DFT results

1. NaTlBeF4 (P21/m): r2SCAN+rVV10 mh* (DOS) 4.2 m_0, effective density of states in the valence band at 300 K 2.1e+20 cm⁻³, energy spacing of the two uppermost valence bands 0.00 eV
2. GeSe (Cmcm): r2SCAN+rVV10 mh* (DOS) 0.44 m_0, effective density of states in the valence band at 300 K 7.3e+18 cm⁻³, energy spacing of the two uppermost valence bands 1.13 eV
3. monoclinic AsCrS4 (C2/m): r2SCAN+rVV10 mh* (DOS) 2.0 m_0, effective density of states in the valence band at 300 K 7.3e+19 cm⁻³, splitting between the top valence band and the next same-spin band 0.01 eV
4. monoclinic C6H6NO6PZn (P21/m): r2SCAN+rVV10 mh* (DOS) 5.3 m_0, effective density of states in the valence band at 300 K 3.1e+20 cm⁻³, energy spacing of the two uppermost valence bands 0.00 eV
5. triclinic Co5MgNiO12 (P1): r2SCAN+U+rVV10 mh* (DOS) 6.1 m_0, effective density of states in the valence band at 300 K 3.8e+20 cm⁻³, splitting between the top valence band and the next same-spin band 0.00 eV
6. orthorhombic NbS4V (Cmm2): r2SCAN+rVV10 mh* (DOS) 6.5 m_0, effective density of states in the valence band at 300 K 4.2e+20 cm⁻³, splitting between the top valence band and the next same-spin band 0.05 eV
7. RbHC4O4Cl6 (C2/c): r2SCAN+rVV10 mh* (DOS) 4.8 m_0, effective density of states in the valence band at 300 K 2.6e+20 cm⁻³, energy spacing of the two uppermost valence bands 0.03 eV
8. monoclinic Se3V2 (C2/m): r2SCAN+rVV10 mh* (DOS) 3.9 m_0, effective density of states in the valence band at 300 K 1.9e+20 cm⁻³, splitting between the top valence band and the next same-spin band 0.02 eV
9. monoclinic BrIMg (C2/m): r2SCAN+rVV10 mh* (DOS) 3.9 m_0, effective density of states in the valence band at 300 K 1.9e+20 cm⁻³, energy spacing of the two uppermost valence bands 0.12 eV
10. monoclinic MnH2C6O4S (C2/c): r2SCAN+rVV10 mh* (DOS) 13 m_0, effective density of states in the valence band at 300 K 1.2e+21 cm⁻³, splitting between the top valence band and the next same-spin band 0.00 eV
11. monoclinic CrPS3Se (C2/m): r2SCAN+rVV10 mh* (DOS) 6.1 m_0, effective density of states in the valence band at 300 K 3.8e+20 cm⁻³, splitting between the top valence band and the next same-spin band 0.00 eV
12. GeNTe (Cm): r2SCAN+rVV10 mh* (DOS) 3.0 m_0, effective density of states in the valence band at 300 K 1.3e+20 cm⁻³, energy spacing of the two uppermost valence bands 0.49 eV
13. monoclinic C5H8NO4Tl (P21): r2SCAN+rVV10 mh* (DOS) 5.6 m_0, effective density of states in the valence band at 300 K 3.4e+20 cm⁻³, energy spacing of the two uppermost valence bands 0.00 eV
14. monoclinic O6Sn5 (P21/c): r2SCAN+rVV10 mh* (DOS) 1.7 m_0, effective density of states in the valence band at 300 K 5.8e+19 cm⁻³, energy spacing of the two uppermost valence bands 0.04 eV
15. monoclinic Ge3I2Se2 (C2/m): r2SCAN+rVV10 mh* (DOS) 0.38 m_0, effective density of states in the valence band at 300 K 5.9e+18 cm⁻³, energy spacing of the two uppermost valence bands 0.66 eV
16. monoclinic C4H5CuN2S3 (P21/c): r2SCAN+rVV10 mh* (DOS) 2.0 m_0, effective density of states in the valence band at 300 K 7.1e+19 cm⁻³, energy spacing of the two uppermost valence bands 0.00 eV